Calculated properties

1. HfWCrN3 (P3m1): DFT-PBEsol (remark: not the ground state) mean density of states in a window of roughly ±0.4 eV centred on EF 0.418 states/eV per atom, maximum local spin moment 1.912 μ_B
2. Ti2CN (Cmmm), +3% shear deformation between [100] and [010]: LAK mean density of states in a window of roughly ±0.4 eV centred on EF 0.291 states/eV per atom
3. Zr2HfN3 (C2/m), +4.5% shear deformation between [100] and [010]: optB88-vdW mean density of states in a window of roughly ±0.4 eV centred on EF 0.309 states/eV per atom
4. TaMo3S4Se4 (P3m1), +2% biaxial strain in the (0001) plane: DFT (LDA) mean density of states in a window of roughly ±0.4 eV centred on EF 0.217 states/eV per atom
5. Nb3Ag2S6Te (Amm2), (001) in-plane biaxial strain of -1.5%: DFT-r2SCAN mean density of states in a window of roughly ±0.4 eV centred on EF 0.353 states/eV per atom, energy relative to the unstrained structure 6.058 meV per atom, average of the two in-plane principal stresses (tension taken as positive) -3.261 GPa
6. Ni3B (Pnma), -1.2% [010] uniaxial strain: DFT-r2SCAN mean density of states in a window of roughly ±0.4 eV centred on EF 0.841 states/eV per atom, energy relative to the unstrained structure 0.970 meV per atom, applied uniaxial stress (σ > 0 for tension) -2.778 GPa
7. Ni3CoSi8 (P4/mmm): DFT-PBE mean density of states in a window of roughly ±0.4 eV centred on EF 0.182 states/eV per atom
8. VTiO4 (P2_1/c), (001) in-plane biaxial strain of -0.5%: TPSS mean density of states in a window of roughly ±0.4 eV centred on EF 0.345 states/eV per atom, spin polarisation of the electronic states near the Fermi level 97.07 %, maximum local spin moment 0.959 μ_B
9. W3TiS2Se6 (Pm): DFT-PBE mean density of states in a window of roughly ±0.4 eV centred on EF 0.290 states/eV per atom
10. Nb2MoN3 (P-6m2), -3% uniaxial strain along [1-100]: DFT-r2SCAN mean density of states in a window of roughly ±0.4 eV centred on EF 0.344 states/eV per atom, energy relative to the unstrained structure 16.19 meV per atom, applied uniaxial stress (σ > 0 for tension) -16.41 GPa
11. V2Ti2Ta3C7 (R-3m): DFT-PBEsol mean density of states in a window of roughly ±0.4 eV centred on EF 0.355 states/eV per atom
12. ordered TaS0.5Se1.5 (R3m), (0001) in-plane biaxial strain of +3%: PBE+D3(BJ) (remark: doubtful) mean density of states in a window of roughly ±0.4 eV centred on EF 0.608 states/eV per atom